compound & symmetry & theory & largest atomic magnetic moment [μB] & magnetic polarization J [T] & ferromagnetic stabilization energy relative to the lowest competing magnetic order [meV per magnetic atom] \\
\hline
MgFe₃B₈O₁₆ & P2 & r²SCAN+U & 3.48 & 0.00 & -10 \\
CrH3 & R-3c & DFT (r2SCAN) & 2.18 & 0.00 & -166 \\